First-principles data

isolated Rh adatom at the B-type step (triangular microfacet) on Al(111) by transition-state theory on r2SCAN+rVV10 (remark: this method missed its lab check on barriers; the adatom is metastable, as it's lower once it enters or rearranges the surface; the prefactor is assumed, and may be tenfold off) -> rate per path of hopping on the terrace (25 °C) 5.2e+09 s⁻¹, rate per path of hopping on the terrace (100 °C) 1.8e+10 s⁻¹, rate per path of hopping on the terrace (250 °C) 7.9e+10 s⁻¹
formation of solid Ti$_{5}$Si$_{3}$ via 5 Ti(N(CH$_{3}$)$_{2}$)4(g) + 6 SiH$_{3}$Cl(g) → Ti$_{5}$Si$_{3}$(s) + 3 SiH$_{2}$Cl$_{2}$(g) + 20 CH$_{3}$NCH$_{2}$(g) + 16 H$_{2}$(g) by rev-vdW-DF2 (remark: this method missed its lab check, putting depositions too far uphill) -> electronic reaction energy 26.05 eV, reaction free energy with each gas at 1 bar (200 °C) 4.34 eV, reaction free energy with each gas at 1 bar (300 °C) 0.55 eV, reaction free energy with each gas at 1 bar (400 °C) -3.27 eV
SiC (P63mc), interstitial O at the threading edge (a-type) dislocation, 4H polytype, Burgers vector 1/3⟨11-20⟩, line along [0001], glide plane (1-100), lowest core structure found, one defect per 10.1 Å of line by r²SCAN (remark: this method missed its lab check in Si; the clean core has a lower form, which was corrected for; may not be converged with the cell's size; a better reconstructed core would probably bind less) -> binding energy to the dislocation (positive if they attract, Fermi level 0.69 eV above the valence band) 7.26 eV, binding energy to the dislocation (positive if they attract, Fermi level 1.38 eV above the valence band) 6.59 eV
Mo substituting for Al at the Σ5 (310)[001] symmetric tilt grain boundary in θ-CuAl2, one solute atom per 0.91 nm² by RPBE (remark: not checked against measurements) -> Rice-Wang change in the work of separation per solute atom (negative if embrittling) (solute at its most stable site on either fracture surface) 0.23 eV
CH3I adsorbed on Si-terminated HfSi(210) (axes b < c < a) by RPBE//rev-vdW-DF2 (remark: the same calculation in rev-vdW-DF2 missed its lab check on binding energies) -> harmonic free energy of adsorption at 10 Pa (200 °C) 0.72 eV, harmonic free energy of adsorption at 10 Pa (300 °C) 0.94 eV, harmonic free energy of adsorption at 10 Pa (400 °C) 1.16 eV
I-covered Ir(100) at a coverage of 3.4 I atoms/nm², starting from the clean surface, removal of one surface atom as Ir(g), lateral cell area of 1.18 nm² by rev-vdW-DF2//r2SCAN+rVV10 (remark: not checked against measurements; an upper bound) -> removal energy (at the easiest site found, with any ligands taken from the surface) 8.11 eV
m-HfO$_{2}$, W–vacancy complex (WHf–VO), charge -2, spin 1, on the O site with 3 Hf at a mean 2.08 Å, about C1 symmetry, nucleus: Hf with 6 O at 2.07 to 2.40 Å and 1 W at 2.77 Å, 2.77 Å from the atom with the most spin by HSE (remark: hardly checked against measurements for such a metal; the ground state is unsure; the isotropic part lacks core polarization) -> isotropic ¹⁷⁷Hf hyperfine coupling a -12.5 MHz, axial ¹⁷⁷Hf hyperfine coupling b (A∥ = a + 2b) 2.31 MHz
step in which adsorbed cyclo[CCHCHCHCH] gives up H to the Al-terminated ZrAl$_{3}$(110) surface of the D0_23 phase, leaving cyclo[CCCHCHCH]* by r2SCAN+rVV10//rev-vdW-DF2 (remark: not checked against measurements) -> reaction energy (each species adsorbed separately) -0.03 eV
pristine Cu(110), ordered monolayer of the phosphonic acid C18H39O3P (R-PO(OH)2 → RPO3H* + ½ H2, R = octadecyl), areal density 3.72 nm⁻², 1-molecule supercell by rev-vdW-DF2 (remark: this kind of calculation missed its lab check; such changes were mostly too negative; a thicker slab binds a little more weakly) -> change in work function on coating -0.68 eV
diamond cubic Si (Fd$\bar{3}$m), Ge–Se complex (GeSi–SeSi), charge +1, spin 1/2, about C3v symmetry, nucleus: Si with 4 Si at 2.35 to 2.36 Å, 3.67 Å from the atom with the most spin, mean of 3 alike by DD-PBE0 on HSE06 geometries (remark: probably depends on the cell's size) -> net spin on the atom (in its Voronoi cell) 0.011 electrons
InGaZnO4 (R3m) with Sn on 4% of the Zn sites (4.9×10²⁰ cm⁻³), crystal with Ga and Zn in separate layers, periodic array of neutral dopants, at the undoped r2SCAN lattice, no spin-orbit coupling by TASK on r2SCAN geometries (remark: the same calculation in HSE06 missed its lab check) -> calculated change in the band gap (undoped host with as many electrons in jellium) -0.027 eV, rise of the absorption edge (undoped host with as many electrons in jellium) 1.041 eV, optical effective mass (undoped host with as many electrons in jellium) 0.417 m_e, unscreened plasma energy (undoped host with as many electrons in jellium) 1.80 eV
bilayer of PtSSe (S-Pt-Se from the bottom) in AbC CbA stacking, site order: bottom to top, uppercase = anion by rev-vdW-DF2 (remark: not checked against measurements) -> electrostatic potential step (vacuum above minus below) 1292.7 mV
solid Al2(NHtBu)2(NMe2)4, P21/c molecular crystal with 2 formula units in the primitive unit cell by r2SCAN-D4//rev-vdW-DF2 (remark: the same calculation in rev-vdW-DF2 missed its lab check on differences between like compounds; melting and decomposition are ignored; this method overstates metal-organics' vapor pressures, on average over tenfold) -> log10 of the vapor pressure in Pa (25 °C) -2.9, log10 of the vapor pressure in Pa (125 °C) 2.3, log10 of the vapor pressure in Pa (175 °C) 4.0, log10 of the vapor pressure in Pa (225 °C) 5.3, sublimation temperature at a vapor pressure of 1 Torr 394 K
alpha-Ge, N–Si complex (NGe–SiGe), at the measured lattice, charge -1, Cs symmetry, atom: the defect's N, with 1 Si and 2 Ge as neighbours by r²SCAN -> on-site force constant (stiffest axis, with all other atoms held) 20.1 eV/Å², on-site force constant (middle axis, with all other atoms held) 11.8 eV/Å², on-site force constant (softest axis, with all other atoms held) 2.75 eV/Å²
a-InGaZnO (In:Ga:Zn = 1:2:1), In atom (bonded to 5 O; 2.81 Å from the defect) at interstitial H (charge +1; as a hydroxyl; nearest metals Ga at 2.4 Å, Ga at 2.4 Å, Zn at 2.6 Å, Zn at 2.7 Å and In at 2.8 Å) by HSE06 on r2SCAN geometries (remark: such values missed their lab check, which had only other elements; a learned potential made the glass) -> quadrupole coupling C_Q of ¹¹⁵In -129 MHz
Ru(CH2CHCHCH2)(CO)3 adsorbed on Ru(0001) precovered with 10.1 H per nm², 1.59 nm² cell by r2SCAN+rVV10//rev-vdW-DF2 (remark: the same calculation in rev-vdW-DF2 missed its lab check on clean surfaces; a ligand is bound by another atom than usual; the search may have missed a lower arrangement of the layer) -> adsorption energy (negative if bound) -4.04 eV, change in adsorption energy from the clean surface (positive if weaker) 0.84 eV
V2AlC (P63/mmc), Zr migration by the vacancy mechanism, on Al's site, paired with a vacancy of Al by RPBE on r2SCAN geometries (remark: the same calculation in r2SCAN missed its lab check; an upper bound) -> activation energy of diffusion at a fixed vacancy concentration 0.79 eV
β-Si$_{3}$N$_{4}$, Hf–O complex (Hf$_{Si}$–O$_{i}$), charge -1, spin 1/2, about C1 symmetry, nucleus: Si with 4 N at 1.70 to 1.74 Å, 2.98 Å from the atom with the most spin by HSE (remark: this charge is never the stable one; the isotropic part lacks core polarization) -> isotropic ²⁹Si hyperfine coupling a 16.4 MHz, axial ²⁹Si hyperfine coupling b (A∥ = a + 2b) -0.91 MHz
periclase (MgO), B–Na complex (BMg–NaMg), most stable geometry for each charge state by HSE (remark: not checked against measurements) -> relaxation volume (charge +1, Fermi level at the valence band top) 9.0 Å³, relaxation volume (charge +1, Fermi level at the conduction band bottom) 19.4 Å³
a-InGaZnO (In:Ga:Zn = 4:1:1), O atom (bonded to 1 In, 1 Ga and 2 Zn at 1.94 to 2.11 Å), pristine, quenched model 6 by r²SCAN (remark: such values missed their lab check; a learned potential made the glass; the sign means little, as η is near 1) -> quadrupole coupling C_Q of ¹⁷O 1.54 MHz, field-gradient asymmetry η 0.92
Pb$_{2}$ZrTiO$_{6}$ (R3m), Be replacing Zr (BeZr), Δμ$_{i}$ = 0 for all elements, relative to the elemental phases by HSE (remark: a hybrid suits this metal reservoir poorly; not checked against measurements) -> formation energy with Fermi level in mid gap 3.84 eV, most stable charge with Fermi level in mid gap -2 e, formation energy with Fermi level at valence band top (charge 0) 6.69 eV, formation energy with Fermi level at valence band top (charge -2) 7.76 eV
gas-phase abstraction Ru(acac)3 + H → Ru(CH3C(O)CHC(CH2)O)(acac)2 + H2, acac: acetylacetonate by transition-state theory with Eckart tunneling on PBE0-D3(BJ)//ωB97X-D3(BJ) (remark: not checked against measurements) -> log10 of the rate constant in cm³ molecule⁻¹ s⁻¹ (100 °C, high-pressure limit) -12.6, log10 of the rate constant in cm³ molecule⁻¹ s⁻¹ (200 °C, high-pressure limit) -12.3, log10 of the rate constant in cm³ molecule⁻¹ s⁻¹ (300 °C, high-pressure limit) -12.0, log10 of the rate constant in cm³ molecule⁻¹ s⁻¹ (400 °C, high-pressure limit) -11.8
Ni$_{2}$Al$_{3}$ (P$\bar{3}$m1), vacancy-mediated migration of Ge, begun from Ge on an Ni site and an Ni vacancy, lowest pair configuration with Ge relocated to an Al site by optB86b-vdW on r2SCAN geometries (remark: not checked against measurements; an upper bound; activation energies built on it missed their lab check) -> migration barrier (within the (001) plane) 2.68 eV, upper bound on the migration barrier (in all three dimensions) 2.88 eV, top of the highest hop in which the guest moves (above the lowest guest-vacancy pair) 1.84 eV
reaction Ni(tmeda)Cl2(g) + H2O(g) → Ni(s) + tmeda(g) + 1/2 O2(g) + 2 HCl(g), tmeda: tetramethylethylenediamine by RPBE//rev-vdW-DF2 (remark: this method missed its lab check, putting depositions too far uphill) -> electronic reaction energy 2.68 eV, reaction free energy with each gas at 1 bar (200 °C) 1.25 eV, reaction free energy with each gas at 1 bar (300 °C) 1.01 eV, reaction free energy with each gas at 1 bar (400 °C) 0.78 eV
amorphous In-Ga-Zn oxide (In:Ga:Zn = 3:1:1), O atom (bonded to 1 In, 1 Ga and 1 Zn; 3.80 Å from the defect) at an O vacancy holding one H (charge +1; as H on metal; the missing O was bonded to 2 In and 1 Ga; nearest metals Ga at 1.8 Å, In at 2.1 Å, In at 2.6 Å, In at 3.2 Å and In at 3.7 Å) by HSE06 on r2SCAN geometries (remark: such values missed their lab check; a learned potential made the glass; the sign means little, as η is near 1) -> quadrupole coupling C_Q of ¹⁷O 5.38 MHz
rutile SnO$_{2}$ (P4$_{2}$/mnm), Bi replacing Sn (BiSn), total magnetic moment 1 μB for q = 0 and 0 μB for q = -1 by HSE -> transition level above valence band (0/-1) 2.50 eV, transition level below conduction band (0/-1) 0.36 eV
(10$\bar{1}$0) surface of LaCl$_{3}$, reaction La* + 3 Cl* + 3 HBr(g) → La vacancy + LaBr3(g) + 3 HCl(g) at a top La atom (originally bonded to 8 Cl), lateral cell area of 1.96 nm² by rev-vdW-DF2//r2SCAN+rVV10 (remark: r2SCAN+rVV10 missed its lab check on which materials etch) -> overall reaction energy per atom removed 4.39 eV
loss of one H atom from adsorbed AlHF$_{2}$ to the Al/Ru-terminated RuAl(110) surface, leaving AlF$_{2}$* and H* by rev-vdW-DF2 (remark: this method missed its lab check; the top lies below the separated reactants or products) -> activation barrier from the adsorbed reactant 0.09 eV, energy of the transition state relative to the gas-phase reactant -2.61 eV
In vacancy near where Al$_{2}$O$_{3}$ meets the cation-terminated (001) face of In$_{0.5}$Ga$_{0.5}$As, 3.3 Å into the In0.5Ga0.5As from interface 2, the lower cation-terminated (001) face of In0.5Ga0.5As against Al2O3, at a site bonded to 4 As, Fermi level at the VBM of In0.5Ga0.5As, against tetragonal In by r²SCAN (remark: one site in one model; the defect moves or rebonds away from this site; not converged with the cell's size; not checked against measurements) -> formation energy (charge +3) 2.38 eV
2H-WS$_{2}$ (P6$_{3}$/mmc), Mo–vacancy complex (MoW–VS), 2H structure, lattice parameters fixed at measured values, net charge 0 by r²SCAN (remark: such values missed their lab check, which had only other elements) -> initial-state S 2p binding-energy shift from the perfect crystal (mean over 2 atoms 3.9 Å from the defect's centre) 0.02 eV, initial-state S 2p binding-energy shift from the perfect crystal (mean over 2 atoms 4.0 Å from the defect's centre) 0.08 eV, initial-state W 4f binding-energy shift from the perfect crystal (mean over 2 atoms 4.1 Å from the defect's centre) -0.01 eV, initial-state S 2p binding-energy shift from the perfect crystal (mean over 2 atoms 4.6 Å from the defect's centre) 0.09 eV
a-InGaZnO (In:Ga:Zn = 2:3:1), O atom (neighbours Ga at 1.88 Å (which has 4 O), In at 2.13 Å (5 O), In at 2.17 Å (6 O); 2.78 Å from the defect) at an O vacancy (charge +2; the missing O was bonded to 2 In, 1 Ga and 1 Zn; nearest metals In at 2.0 Å, Zn at 2.0 Å, In at 2.4 Å, Ga at 2.6 Å and Ga at 3.6 Å), 1 eV broadening, energies calibrated against the measured ZnO peak by r2SCAN with a full core hole (remark: not checked against measurements; a learned potential made the glass) -> peak cross-section of the O K-edge absorption (1st of 4 peaks) 0.88 Mb, peak cross-section of the O K-edge absorption (2nd of 4 peaks) 0.80 Mb, peak cross-section of the O K-edge absorption (3rd of 4 peaks) 0.79 Mb, peak cross-section of the O K-edge absorption (4th of 4 peaks) 0.39 Mb
a-InGaZnO (In:Ga:Zn = 3:1:2), In atom (bonded to 6 O and 1 H; to 6 O without the defect; 2.07 Å from the defect) at an O vacancy holding two H (charge 0; as two H on metals; the missing O was bonded to 1 In and 2 Zn; nearest metals Zn at 2.0 Å, In at 2.0 Å, Zn at 2.3 Å, In at 3.2 Å and Ga at 3.5 Å) by r²SCAN (remark: such values missed their lab check, which had only other elements; a learned potential made the glass) -> quadrupole coupling C_Q of ¹¹⁵In -280 MHz, field-gradient asymmetry η 0.64